DFT results

Crystal, Symmetry, System, Functional, Remark, Result
spinel MgV2O4, -, "+3% biaxial strain parallel to (001), zero out-of-plane strain", r²SCAN, not the ground state, nearest-neighbor distance averaged over all atoms 2.021 Å; minimum distance from Mg to its nearest neighbors 2.014 Å; maximum distance from Mg to its first-shell neighbors 2.014 Å
Fe2CoNiPd4P4, I-42m, applied [100]–[001] shear of +2.25%, r²SCAN, -, nearest-neighbor distance averaged over all atoms 2.224 Å; minimum distance from Co to its nearest neighbors 2.164 Å; maximum distance from Co to its first-shell neighbors 2.169 Å
Y4O, Pm-3m, on the lattice of La4O, r²SCAN, -, nearest-neighbor distance averaged over all atoms 2.816 Å; average first-shell bond length around the Y site 3.319 Å
hafnium trisulphide (HfS3), P2_1/m, applied [100]–[010] shear of +5.4%, HSE06+D3, -, nearest-neighbor distance averaged over all atoms 2.312 Å; minimum distance from S to its nearest neighbors 2.056 Å; maximum distance from S to its first-shell neighbors 2.697 Å
V2PdCu, P4/mmm, cell parameters taken from V2NiCu, r²SCAN, -, nearest-neighbor distance averaged over all atoms 2.504 Å; mean bond length between the Pd site and its 12 nearest neighbours 2.604 Å
rutile SnO2, P42/mnm, "+1.5% biaxial strain in the (100) plane, other dimensions held", r²SCAN, -, nearest-neighbor distance averaged over all atoms 2.083 Å; minimum distance from O to its nearest neighbors 2.083 Å; maximum distance from O to its first-shell neighbors 2.091 Å
FeNiP, P-62m, applied [11-20]–[0001] shear of +5.4%, r²SCAN, -, nearest-neighbor distance averaged over all atoms 2.251 Å; minimum distance from Ni to its nearest neighbors 2.192 Å; maximum distance from Ni to its first-shell neighbors 2.326 Å
lanthanum fluoride sulfide (LaSF), P-6m2, cell parameters taken from LaSeF, r²SCAN, -, nearest-neighbor distance averaged over all atoms 2.683 Å; mean bond length between the S site and its 12 nearest neighbours 3.206 Å
tetragonal SrCuO2, -, "uniaxial strain ∥ [100]: +2.25%, transverse dimensions constant", r²SCAN, -, nearest-neighbor distance averaged over all atoms 2.127 Å; minimum distance from Cu to its nearest neighbors 1.953 Å; maximum distance from Cu to its first-shell neighbors 1.997 Å
In3Ga2P2Sb3, C2, "+1.6% biaxial strain parallel to (010), zero out-of-plane strain", r²SCAN, -, nearest-neighbor distance averaged over all atoms 2.543 Å; minimum distance from Sb to its nearest neighbors 2.673 Å; maximum distance from Sb to its first-shell neighbors 2.859 Å
Al3N2As, I-4m2, on the lattice of Ga3N2As, GGA-PBEsol, -, nearest-neighbor distance averaged over all atoms 2.059 Å; average first-shell bond length around the Al site 1.994 Å
MgY4Se7, Cm, "uniaxial strain ∥ [010]: +3%, transverse dimensions constant", GGA-PBEsol, -, nearest-neighbor distance averaged over all atoms 2.783 Å; minimum distance from Mg to its nearest neighbors 2.681 Å; maximum distance from Mg to its first-shell neighbors 2.798 Å
Y2SbO2, I4/mmm, cell parameters taken from Y2BiO2, r²SCAN, -, nearest-neighbor distance averaged over all atoms 2.494 Å; mean bond length between the Sb site and its 20 nearest neighbours 3.749 Å
Ga2SeS, P3m1, "uniaxial strain ∥ [1-100]: +1.5%, transverse dimensions constant", r²SCAN+D3(BJ), -, nearest-neighbor distance averaged over all atoms 2.397 Å; minimum distance from Ga to its nearest neighbors 2.358 Å; maximum distance from Ga to its first-shell neighbors 2.444 Å
As4Se3Te3, Cm, on the lattice of Sb4Se3Te3, HSE06+D3, -, nearest-neighbor distance averaged over all atoms 2.540 Å; mean bond length between the As site and its 6 nearest neighbours 2.877 Å